Relaxed structures from a DFT study of the reaction O-Sn(NMe2)3* + O → O-Sn(NMe2)2(NMeCH2)* + OH (hydrogen abstraction by a radical; following O-H* + Sn(NMe2)4 → O-Sn(NMe2)3* + HNMe2; the grafted Sn is bonded to one O and one OH of the surface) on hydroxylated rutile SnO2(110), with 4.7 terminal OH and 4.7 bridging OH per nm²

They can include metastable forms and reference structures, such as a clean host or a free molecule. Learned potentials proposed many of the starting structures, and made any amorphous part.

A slab (C6H40N3O108Sn49, net moment 1 μB), relaxed in r2SCAN+rVV10 with the first 90 atoms held:
206
Lattice="11.7086 0 0 4.0184 10.9974 0 0 0 32.5" pbc="T T F"
H 0.828 0.143 6.003
H 3.453 1.976 6.006
H 6.062 3.806 6
H 8.692 5.643 6.003
H 11.317 7.475 6.007
H 13.927 9.304 6.001
O 2.922 1.295 6.444
O 5.537 3.125 6.444
O 8.164 4.962 6.444
O 10.786 6.794 6.445
O 13.402 8.622 6.445
O 4.319 10.459 6.444
H 6.565 1.755 6.693
H 9.187 3.588 6.692
H 11.807 5.422 6.694
H 2.718 7.256 6.695
H 5.341 9.089 6.694
H 7.963 10.921 6.693
O 7.095 1.01 7.107
O 9.716 2.843 7.107
O 12.337 4.676 7.109
O 3.249 6.51 7.108
O 5.871 8.343 7.108
O 8.492 10.176 7.108
O 9.669 0.12 8.24
O 12.29 1.953 8.241
O 3.202 3.786 8.242
O 5.824 5.618 8.24
O 8.445 7.452 8.241
O 11.066 9.284 8.242
Sn 2.659 1.777 8.392
Sn 5.279 3.61 8.392
Sn 7.901 5.443 8.391
Sn 10.522 7.275 8.392
Sn 13.143 9.109 8.392
Sn 4.056 10.942 8.392
Sn 8.5 1.793 8.464
Sn 11.122 3.626 8.466
Sn 2.034 5.459 8.466
Sn 4.655 7.292 8.465
Sn 7.277 9.125 8.466
Sn 9.898 10.958 8.466
O 4.719 1.633 8.638
O 7.339 3.466 8.635
O 9.961 5.299 8.638
O 12.582 7.132 8.638
O 3.494 8.965 8.635
O 6.116 10.798 8.637
O 7.262 0.776 9.745
O 9.883 2.609 9.745
O 12.504 4.442 9.746
O 3.417 6.274 9.746
O 6.038 8.107 9.745
O 8.659 9.94 9.746
O 11.658 0.071 10.449
O 5.192 3.738 10.449
O 7.813 5.57 10.449
O 2.571 1.904 10.45
O 10.434 7.403 10.45
O 13.056 9.236 10.45
Sn 1.314 0.911 11.747
O 5.114 1.058 11.712
Sn 3.936 2.744 11.747
O 7.735 2.891 11.712
Sn 6.556 4.577 11.747
O 10.356 4.724 11.713
Sn 9.178 6.41 11.747
O 12.977 6.557 11.713
Sn 11.799 8.243 11.747
O 3.89 8.39 11.713
Sn 14.42 10.076 11.748
O 6.511 10.223 11.714
Sn 7.173 0.904 11.802
Sn 9.794 2.737 11.802
Sn 12.415 4.57 11.802
Sn 3.328 6.403 11.802
Sn 5.949 8.236 11.802
Sn 8.57 10.069 11.802
O 9.226 0.759 11.857
O 11.847 2.592 11.857
O 2.76 4.425 11.858
O 5.381 6.258 11.858
O 8.002 8.091 11.858
O 10.623 9.924 11.857
O 2.657 1.782 13.054
O 5.278 3.615 13.054
O 7.899 5.448 13.054
O 10.52 7.28 13.054
O 13.141 9.114 13.054
O 4.054 10.947 13.054
O 7.122 0.969 13.86
O 9.745 2.806 13.857
O 12.363 4.637 13.856
O 3.278 6.474 13.854
O 5.901 8.311 13.855
O 8.525 10.142 13.863
Sn 11.698 0.015 15.095
O 9.647 0.164 15.079
Sn 2.611 1.848 15.094
O 12.265 1.995 15.081
Sn 5.23 3.686 15.095
O 3.173 3.829 15.076
Sn 7.853 5.516 15.098
Sn 13.704 5.51 15.146
O 5.799 5.668 15.072
Sn 4.623 7.347 15.145
Sn 10.471 7.348 15.097
O 8.417 7.496 15.07
Sn 13.092 9.183 15.097
O 11.036 9.328 15.086
Sn 5.842 0.014 15.173
O 4.667 1.7 15.213
Sn 8.465 1.844 15.152
O 7.288 3.532 15.221
Sn 11.087 3.677 15.156
O 9.91 5.362 15.217
O 12.529 7.197 15.218
O 3.444 9.029 15.214
Sn 7.246 9.177 15.151
O 6.065 10.861 15.227
O 7.216 0.855 16.472
O 9.835 2.681 16.471
O 12.446 4.526 16.475
O 3.36 6.356 16.455
O 5.98 8.204 16.472
O 8.58 10.02 16.494
O 11.632 0.123 17.189
O 2.531 1.952 17.178
O 5.139 3.819 17.17
O 7.767 5.653 17.179
O 10.376 7.471 17.179
O 13.022 9.3 17.176
O 5.066 1.128 18.268
O 7.694 2.958 18.318
O 10.296 4.782 18.333
O 12.934 6.625 18.334
O 3.843 8.454 18.33
Sn 1.288 0.96 18.441
Sn 3.907 2.797 18.438
Sn 6.528 4.623 18.437
Sn 11.764 8.297 18.433
Sn 14.391 10.132 18.448
Sn 7.123 0.977 18.517
Sn 9.747 2.799 18.509
Sn 12.362 4.651 18.518
Sn 3.281 6.456 18.48
Sn 9.14 6.466 18.458
Sn 5.895 8.282 18.508
Sn 8.537 10.137 18.544
O 6.445 10.253 18.486
O 9.2 0.796 18.695
O 11.831 2.636 18.708
O 2.725 4.459 18.702
O 5.36 6.293 18.663
O 10.607 9.964 18.679
O 7.955 8.132 18.76
O 2.698 1.74 19.841
O 5.309 3.58 19.819
O 7.919 5.414 19.835
O 10.553 7.26 19.825
O 13.169 9.086 19.82
O 4.076 10.968 19.854
H 3.308 1.01 20.182
H 5.845 2.831 20.215
H 8.442 4.675 20.239
H 11.094 6.52 20.222
H 13.686 8.371 20.266
O 6.865 1.429 20.487
O 9.505 3.191 20.514
O 12.049 5.06 20.501
O 3.134 6.873 20.471
O 8.42 10.74 20.475
O 5.393 8.402 20.601
H 4.671 7.727 20.689
H 6.235 0.779 20.842
H 11.296 4.513 20.767
H 11.934 2.314 20.891
H 8.848 2.562 20.851
H 2.726 6.134 20.938
H 7.799 10.249 21.055
Sn 4.692 10.135 21.575
C 11.761 2.254 21.957
H 13.485 10.815 22.071
N 6.557 10.223 22.441
H 2.771 1.319 22.538
H 11.539 3.172 22.502
H 12.746 9.278 22.473
N 14.842 9.262 22.499
N 11.837 1.138 22.557
H 6.637 8.128 22.635
C 13.584 9.941 22.718
C 3.025 0.425 23.106
H 14.176 7.379 23.139
H 4.22 7.553 23.065
H 4.118 0.376 23.159
C 6.941 9.021 23.18
C 3.296 8.079 23.312
H 8.033 8.995 23.274
H 13.457 10.261 23.766
C 11.609 1.093 24.003
H 2.65 0.534 24.135
H 10.569 1.337 24.222
H 6.518 8.989 24.196
H 0.101 0.086 24.368
H 3.312 8.309 24.391
H 12.263 1.8 24.514

A slab (C6H40N3O108Sn49, net moment 1 μB), relaxed in r2SCAN+rVV10 with the first 90 atoms held:
206
Lattice="11.7086 0 0 4.0184 10.9974 0 0 0 32.5" pbc="T T F"
H 0.828 0.143 6.003
H 3.453 1.976 6.006
H 6.062 3.806 6
H 8.692 5.643 6.003
H 11.317 7.475 6.007
H 13.927 9.304 6.001
O 2.922 1.295 6.444
O 5.537 3.125 6.444
O 8.164 4.962 6.444
O 10.786 6.794 6.445
O 13.402 8.622 6.445
O 4.319 10.459 6.444
H 6.565 1.755 6.693
H 9.187 3.588 6.692
H 11.807 5.422 6.694
H 2.718 7.256 6.695
H 5.341 9.089 6.694
H 7.963 10.921 6.693
O 7.095 1.01 7.107
O 9.716 2.843 7.107
O 12.337 4.676 7.109
O 3.249 6.51 7.108
O 5.871 8.343 7.108
O 8.492 10.176 7.108
O 9.669 0.12 8.24
O 12.29 1.953 8.241
O 3.202 3.786 8.242
O 5.824 5.618 8.24
O 8.445 7.452 8.241
O 11.066 9.284 8.242
Sn 2.659 1.777 8.392
Sn 5.279 3.61 8.392
Sn 7.901 5.443 8.391
Sn 10.522 7.275 8.392
Sn 13.143 9.109 8.392
Sn 4.056 10.942 8.392
Sn 8.5 1.793 8.464
Sn 11.122 3.626 8.466
Sn 2.034 5.459 8.466
Sn 4.655 7.292 8.465
Sn 7.277 9.125 8.466
Sn 9.898 10.958 8.466
O 4.719 1.633 8.638
O 7.339 3.466 8.635
O 9.961 5.299 8.638
O 12.582 7.132 8.638
O 3.494 8.965 8.635
O 6.116 10.798 8.637
O 7.262 0.776 9.745
O 9.883 2.609 9.745
O 12.504 4.442 9.746
O 3.417 6.274 9.746
O 6.038 8.107 9.745
O 8.659 9.94 9.746
O 11.658 0.071 10.449
O 5.192 3.738 10.449
O 7.813 5.57 10.449
O 2.571 1.904 10.45
O 10.434 7.403 10.45
O 13.056 9.236 10.45
Sn 1.314 0.911 11.747
O 5.114 1.058 11.712
Sn 3.936 2.744 11.747
O 7.735 2.891 11.712
Sn 6.556 4.577 11.747
O 10.356 4.724 11.713
Sn 9.178 6.41 11.747
O 12.977 6.557 11.713
Sn 11.799 8.243 11.747
O 3.89 8.39 11.713
Sn 14.42 10.076 11.748
O 6.511 10.223 11.714
Sn 7.173 0.904 11.802
Sn 9.794 2.737 11.802
Sn 12.415 4.57 11.802
Sn 3.328 6.403 11.802
Sn 5.949 8.236 11.802
Sn 8.57 10.069 11.802
O 9.226 0.759 11.857
O 11.847 2.592 11.857
O 2.76 4.425 11.858
O 5.381 6.258 11.858
O 8.002 8.091 11.858
O 10.623 9.924 11.857
O 2.657 1.782 13.054
O 5.278 3.615 13.054
O 7.899 5.448 13.054
O 10.52 7.28 13.054
O 13.141 9.114 13.054
O 4.054 10.947 13.054
O 7.126 0.968 13.859
O 9.749 2.803 13.859
O 12.367 4.634 13.859
O 3.279 6.47 13.855
O 5.903 8.308 13.857
O 8.524 10.139 13.863
Sn 11.7 0.014 15.089
O 9.648 0.163 15.089
Sn 2.612 1.846 15.09
O 12.266 1.995 15.084
Sn 5.231 3.685 15.093
O 3.174 3.827 15.081
Sn 7.857 5.515 15.098
O 5.803 5.668 15.08
Sn 4.624 7.346 15.146
Sn 10.471 7.345 15.103
O 8.418 7.496 15.077
Sn 13.09 9.181 15.097
O 11.033 9.324 15.087
Sn 5.841 0.011 15.167
O 4.668 1.698 15.21
Sn 8.467 1.845 15.157
O 7.29 3.532 15.215
Sn 11.089 3.677 15.161
O 9.913 5.362 15.213
Sn 13.705 5.508 15.151
O 12.529 7.195 15.218
O 3.442 9.027 15.216
Sn 7.245 9.176 15.154
O 6.066 10.86 15.215
O 7.21 0.849 16.466
O 9.83 2.699 16.478
O 12.437 4.541 16.484
O 3.363 6.358 16.457
O 5.972 8.214 16.478
O 8.579 10.02 16.496
O 11.647 0.111 17.173
O 2.54 1.935 17.169
O 5.149 3.809 17.165
O 7.794 5.641 17.181
O 10.384 7.453 17.194
O 13.012 9.287 17.177
O 5.069 1.117 18.283
O 7.681 2.947 18.296
Sn 1.287 0.964 18.431
Sn 3.914 2.785 18.423
Sn 6.539 4.617 18.424
O 10.314 4.784 18.4
O 12.966 6.639 18.36
O 3.826 8.443 18.362
Sn 14.387 10.137 18.416
Sn 7.127 0.963 18.507
Sn 9.74 2.805 18.524
Sn 12.371 4.645 18.534
Sn 3.296 6.444 18.484
Sn 9.143 6.46 18.481
Sn 5.889 8.288 18.517
Sn 11.768 8.284 18.45
Sn 8.535 10.129 18.549
O 6.444 10.254 18.492
O 9.2 0.8 18.647
O 5.385 6.294 18.636
O 11.828 2.636 18.69
O 2.738 4.44 18.653
O 10.6 9.951 18.681
O 7.951 8.126 18.775
O 2.694 1.746 19.835
O 5.299 3.594 19.821
O 7.918 5.393 19.841
O 10.564 7.241 19.85
O 13.137 9.174 19.798
O 4.056 10.984 19.819
H 3.291 1.016 20.187
H 5.832 2.85 20.22
H 8.437 4.649 20.249
H 11.085 6.486 20.245
O 6.875 1.418 20.48
O 9.399 3.104 20.517
O 12.165 5.067 20.518
O 3.303 6.576 20.532
O 8.405 10.72 20.49
O 5.341 8.425 20.607
H 13.611 8.764 20.555
H 4.627 7.73 20.663
H 6.252 0.767 20.843
H 11.793 2.324 20.787
H 8.693 2.485 20.767
H 12.994 5.495 20.781
H 3.704 5.752 20.839
H 7.774 10.218 21.042
Sn 4.606 10.167 21.557
C 11.621 2.29 21.853
H 13.358 10.935 21.915
N 14.601 9.254 22.236
H 11.372 3.227 22.346
N 11.744 1.195 22.493
H 12.539 9.5 22.511
N 6.44 10.241 22.476
H 2.637 1.338 22.569
C 13.459 10.09 22.598
H 6.522 8.147 22.663
H 3.931 7.549 22.913
C 2.923 0.444 23.123
H 4.018 0.407 23.132
H 13.898 7.5 23.147
C 3.066 8.157 23.18
C 6.853 9.038 23.194
H 7.949 9.006 23.242
H 13.511 10.463 23.631
C 11.543 1.207 23.944
H 2.588 0.546 24.167
H 10.523 1.51 24.181
H 3.186 8.505 24.218
H 6.476 9.008 24.228
H 11.711 0.207 24.345
H 12.243 1.895 24.419

A slab (C6H40N3O108Sn49, net moment 1 μB), relaxed in r2SCAN+rVV10 with the first 90 atoms held:
206
Lattice="11.7086 0 0 4.0184 10.9974 0 0 0 32.5" pbc="T T F"
H 0.828 0.143 6.003
H 3.453 1.976 6.006
H 6.062 3.806 6
H 8.692 5.643 6.003
H 11.317 7.475 6.007
H 13.927 9.304 6.001
O 2.922 1.295 6.444
O 5.537 3.125 6.444
O 8.164 4.962 6.444
O 10.786 6.794 6.445
O 13.402 8.622 6.445
O 4.319 10.459 6.444
H 6.565 1.755 6.693
H 9.187 3.588 6.692
H 11.807 5.422 6.694
H 2.718 7.256 6.695
H 5.341 9.089 6.694
H 7.963 10.921 6.693
O 7.095 1.01 7.107
O 9.716 2.843 7.107
O 12.337 4.676 7.109
O 3.249 6.51 7.108
O 5.871 8.343 7.108
O 8.492 10.176 7.108
O 9.669 0.12 8.24
O 12.29 1.953 8.241
O 3.202 3.786 8.242
O 5.824 5.618 8.24
O 8.445 7.452 8.241
O 11.066 9.284 8.242
Sn 2.659 1.777 8.392
Sn 5.279 3.61 8.392
Sn 7.901 5.443 8.391
Sn 10.522 7.275 8.392
Sn 13.143 9.109 8.392
Sn 4.056 10.942 8.392
Sn 8.5 1.793 8.464
Sn 11.122 3.626 8.466
Sn 2.034 5.459 8.466
Sn 4.655 7.292 8.465
Sn 7.277 9.125 8.466
Sn 9.898 10.958 8.466
O 4.719 1.633 8.638
O 7.339 3.466 8.635
O 9.961 5.299 8.638
O 12.582 7.132 8.638
O 3.494 8.965 8.635
O 6.116 10.798 8.637
O 7.262 0.776 9.745
O 9.883 2.609 9.745
O 12.504 4.442 9.746
O 3.417 6.274 9.746
O 6.038 8.107 9.745
O 8.659 9.94 9.746
O 11.658 0.071 10.449
O 5.192 3.738 10.449
O 7.813 5.57 10.449
O 2.571 1.904 10.45
O 10.434 7.403 10.45
O 13.056 9.236 10.45
Sn 1.314 0.911 11.747
O 5.114 1.058 11.712
Sn 3.936 2.744 11.747
O 7.735 2.891 11.712
Sn 6.556 4.577 11.747
O 10.356 4.724 11.713
Sn 9.178 6.41 11.747
O 12.977 6.557 11.713
Sn 11.799 8.243 11.747
O 3.89 8.39 11.713
Sn 14.42 10.076 11.748
O 6.511 10.223 11.714
Sn 7.173 0.904 11.802
Sn 9.794 2.737 11.802
Sn 12.415 4.57 11.802
Sn 3.328 6.403 11.802
Sn 5.949 8.236 11.802
Sn 8.57 10.069 11.802
O 9.226 0.759 11.857
O 11.847 2.592 11.857
O 2.76 4.425 11.858
O 5.381 6.258 11.858
O 8.002 8.091 11.858
O 10.623 9.924 11.857
O 2.657 1.782 13.054
O 5.278 3.615 13.054
O 7.899 5.448 13.054
O 10.52 7.28 13.054
O 13.141 9.114 13.054
O 4.054 10.947 13.054
O 7.123 0.971 13.859
O 9.746 2.807 13.858
O 12.363 4.638 13.857
O 3.276 6.473 13.853
O 5.902 8.311 13.854
O 8.525 10.142 13.861
Sn 11.701 0.017 15.099
O 9.649 0.164 15.086
Sn 2.606 1.846 15.101
O 12.262 1.995 15.072
Sn 5.229 3.686 15.091
O 3.172 3.827 15.082
Sn 7.853 5.517 15.097
Sn 13.703 5.508 15.15
O 5.799 5.668 15.068
Sn 4.623 7.348 15.14
Sn 10.471 7.348 15.099
O 8.418 7.497 15.069
Sn 7.248 9.178 15.15
Sn 13.091 9.183 15.094
O 11.035 9.328 15.082
Sn 5.841 0.014 15.168
O 4.665 1.7 15.218
Sn 8.467 1.846 15.152
O 7.289 3.532 15.217
Sn 11.087 3.677 15.157
O 9.91 5.363 15.219
O 12.529 7.196 15.215
O 3.444 9.031 15.223
O 6.065 10.858 15.219
O 7.219 0.849 16.465
O 9.835 2.684 16.477
O 12.445 4.518 16.477
O 3.363 6.359 16.451
O 5.982 8.203 16.468
O 8.58 10.025 16.493
O 11.641 0.134 17.198
O 2.508 1.937 17.185
O 5.143 3.824 17.161
O 7.768 5.654 17.177
O 10.375 7.476 17.18
O 13.015 9.295 17.174
O 5.072 1.131 18.265
O 7.685 2.956 18.3
O 10.306 4.788 18.349
O 12.927 6.626 18.31
O 3.854 8.447 18.334
Sn 3.902 2.797 18.412
Sn 6.527 4.627 18.433
Sn 11.761 8.295 18.442
Sn 14.393 10.12 18.422
Sn 1.272 0.961 18.497
Sn 7.122 0.977 18.502
Sn 9.745 2.809 18.519
Sn 12.368 4.644 18.523
Sn 3.281 6.456 18.476
Sn 9.142 6.468 18.458
Sn 5.905 8.287 18.501
Sn 8.535 10.145 18.546
O 6.443 10.261 18.496
O 9.199 0.791 18.698
O 2.732 4.461 18.663
O 5.357 6.296 18.681
O 7.963 8.139 18.742
O 10.608 9.967 18.688
O 11.815 2.636 18.754
O 2.705 1.773 19.828
O 5.301 3.585 19.807
O 7.916 5.425 19.828
O 10.554 7.255 19.831
O 13.194 9.073 19.836
O 4.034 10.888 19.871
H 3.296 1.055 20.199
H 5.829 2.842 20.209
H 8.452 4.688 20.231
H 11.087 6.514 20.235
H 13.706 8.296 20.193
O 6.886 1.423 20.485
O 9.38 3.192 20.505
O 12.167 5.126 20.5
O 3.046 6.866 20.459
O 8.434 10.734 20.484
O 5.498 8.383 20.612
H 8.583 2.679 20.716
H 4.92 7.606 20.749
H 6.247 0.785 20.844
H 2.467 6.18 20.827
H 11.655 4.439 20.946
H 9.603 0.652 20.95
H 7.71 10.33 20.995
Sn 4.507 9.977 21.619
C 9.783 0.928 21.982
H 1.8 1.692 22.25
N 6.295 10.635 22.338
H 9 1.465 22.517
H 13.461 7.763 22.459
N 10.864 0.595 22.561
H 3.474 1.324 22.646
H 3.921 6.691 22.732
H 7.064 8.711 22.712
H 13.294 9.504 22.666
C 2.437 1.004 22.808
C 13.818 8.625 23.039
N 3.551 8.782 22.979
C 7.047 9.701 23.171
H 8.086 10.044 23.241
H 5.294 7.639 23.33
C 4.21 7.541 23.363
H 2.225 1.107 23.883
C 11.051 0.941 23.964
H 11.777 1.75 24.042
H 13.516 8.467 24.083
H 6.653 9.617 24.196
H 10.11 1.257 24.419
H 3.931 7.302 24.398
H 11.441 0.069 24.49

A slab (C6H40N3O108Sn49, net moment 1 μB), relaxed in r2SCAN+rVV10 with the first 90 atoms held:
206
Lattice="11.7086 0 0 4.0184 10.9974 0 0 0 32.5" pbc="T T F"
H 0.828 0.143 6.003
H 3.453 1.976 6.006
H 6.062 3.806 6
H 8.692 5.643 6.003
H 11.317 7.475 6.007
H 13.927 9.304 6.001
O 2.922 1.295 6.444
O 5.537 3.125 6.444
O 8.164 4.962 6.444
O 10.786 6.794 6.445
O 13.402 8.622 6.445
O 4.319 10.459 6.444
H 6.565 1.755 6.693
H 9.187 3.588 6.692
H 11.807 5.422 6.694
H 2.718 7.256 6.695
H 5.341 9.089 6.694
H 7.963 10.921 6.693
O 7.095 1.01 7.107
O 9.716 2.843 7.107
O 12.337 4.676 7.109
O 3.249 6.51 7.108
O 5.871 8.343 7.108
O 8.492 10.176 7.108
O 9.669 0.12 8.24
O 12.29 1.953 8.241
O 3.202 3.786 8.242
O 5.824 5.618 8.24
O 8.445 7.452 8.241
O 11.066 9.284 8.242
Sn 2.659 1.777 8.392
Sn 5.279 3.61 8.392
Sn 7.901 5.443 8.391
Sn 10.522 7.275 8.392
Sn 13.143 9.109 8.392
Sn 4.056 10.942 8.392
Sn 8.5 1.793 8.464
Sn 11.122 3.626 8.466
Sn 2.034 5.459 8.466
Sn 4.655 7.292 8.465
Sn 7.277 9.125 8.466
Sn 9.898 10.958 8.466
O 4.719 1.633 8.638
O 7.339 3.466 8.635
O 9.961 5.299 8.638
O 12.582 7.132 8.638
O 3.494 8.965 8.635
O 6.116 10.798 8.637
O 7.262 0.776 9.745
O 9.883 2.609 9.745
O 12.504 4.442 9.746
O 3.417 6.274 9.746
O 6.038 8.107 9.745
O 8.659 9.94 9.746
O 11.658 0.071 10.449
O 5.192 3.738 10.449
O 7.813 5.57 10.449
O 2.571 1.904 10.45
O 10.434 7.403 10.45
O 13.056 9.236 10.45
Sn 1.314 0.911 11.747
O 5.114 1.058 11.712
Sn 3.936 2.744 11.747
O 7.735 2.891 11.712
Sn 6.556 4.577 11.747
O 10.356 4.724 11.713
Sn 9.178 6.41 11.747
O 12.977 6.557 11.713
Sn 11.799 8.243 11.747
O 3.89 8.39 11.713
Sn 14.42 10.076 11.748
O 6.511 10.223 11.714
Sn 7.173 0.904 11.802
Sn 9.794 2.737 11.802
Sn 12.415 4.57 11.802
Sn 3.328 6.403 11.802
Sn 5.949 8.236 11.802
Sn 8.57 10.069 11.802
O 9.226 0.759 11.857
O 11.847 2.592 11.857
O 2.76 4.425 11.858
O 5.381 6.258 11.858
O 8.002 8.091 11.858
O 10.623 9.924 11.857
O 2.657 1.782 13.054
O 5.278 3.615 13.054
O 7.899 5.448 13.054
O 10.52 7.28 13.054
O 13.141 9.114 13.054
O 4.054 10.947 13.054
O 7.123 0.969 13.859
O 9.747 2.806 13.857
O 12.363 4.637 13.856
O 3.276 6.473 13.853
O 5.901 8.311 13.854
O 8.526 10.143 13.861
Sn 11.7 0.015 15.101
O 9.65 0.164 15.082
Sn 2.61 1.847 15.098
O 12.265 1.994 15.082
Sn 5.23 3.686 15.093
O 3.172 3.827 15.079
Sn 7.853 5.516 15.097
Sn 13.703 5.509 15.147
O 5.799 5.668 15.068
Sn 4.623 7.346 15.141
Sn 10.471 7.347 15.097
O 8.418 7.496 15.068
Sn 7.247 9.177 15.146
Sn 13.093 9.184 15.099
O 11.036 9.328 15.085
Sn 5.843 0.013 15.17
O 4.667 1.699 15.215
Sn 8.466 1.844 15.151
O 7.289 3.532 15.213
Sn 11.088 3.677 15.156
O 9.91 5.362 15.217
O 12.529 7.197 15.221
O 3.446 9.029 15.218
O 6.065 10.859 15.225
O 7.22 0.848 16.468
O 9.836 2.68 16.469
O 12.447 4.523 16.475
O 3.361 6.357 16.453
O 5.98 8.205 16.467
O 8.578 10.019 16.491
O 11.638 0.124 17.204
O 2.526 1.945 17.185
O 5.139 3.821 17.165
O 7.768 5.655 17.176
O 10.374 7.472 17.177
O 13.026 9.303 17.178
O 5.07 1.125 18.261
O 7.689 2.953 18.291
O 10.3 4.784 18.333
O 12.936 6.624 18.326
O 3.845 8.454 18.335
Sn 3.912 2.795 18.43
Sn 6.53 4.622 18.434
Sn 11.766 8.296 18.43
Sn 1.283 0.969 18.468
Sn 7.125 0.975 18.511
Sn 9.744 2.803 18.507
Sn 12.362 4.648 18.52
Sn 3.281 6.453 18.477
Sn 9.141 6.464 18.458
Sn 5.899 8.277 18.498
Sn 8.538 10.136 18.54
Sn 14.393 10.131 18.457
O 6.441 10.253 18.505
O 9.204 0.796 18.701
O 11.825 2.641 18.722
O 2.727 4.456 18.698
O 5.358 6.29 18.653
O 10.609 9.963 18.681
O 7.956 8.132 18.758
O 2.724 1.733 19.847
O 5.311 3.578 19.814
O 7.918 5.413 19.828
O 10.556 7.259 19.823
O 13.17 9.08 19.823
O 4.082 10.969 19.892
H 3.337 0.998 20.178
H 5.846 2.829 20.21
H 8.443 4.664 20.226
H 11.099 6.517 20.217
H 13.689 8.36 20.26
O 6.865 1.434 20.48
O 9.435 3.213 20.492
O 12.083 5.1 20.5
O 3.128 6.867 20.469
O 8.432 10.744 20.472
O 5.399 8.359 20.593
H 4.667 7.693 20.676
H 6.237 0.783 20.834
H 8.775 2.579 20.818
H 11.389 4.515 20.831
H 2.689 6.136 20.923
H 7.836 10.226 21.058
H 11.238 2.487 21.381
H 1.288 2.477 21.496
Sn 4.746 10.09 21.57
H 13.544 10.834 21.978
C 12.077 2.396 22.077
N 6.623 10.11 22.436
H 12.769 9.349 22.502
N 14.861 9.273 22.49
H 2.916 1.192 22.591
H 6.652 8.008 22.571
N 12.002 1.089 22.694
C 13.63 10.005 22.683
H 12.025 3.192 22.825
C 3.108 0.275 23.148
H 14.127 7.419 23.141
H 4.176 7.539 23.094
C 6.968 8.877 23.145
H 4.194 0.178 23.248
C 3.265 8.095 23.321
H 8.057 8.824 23.255
H 13.526 10.411 23.706
C 11.741 0.97 23.926
H 2.689 0.386 24.161
H 6.53 8.827 24.155
H 3.271 8.335 24.398
H 15.69 10.973 24.359
H 11.584 1.843 24.561
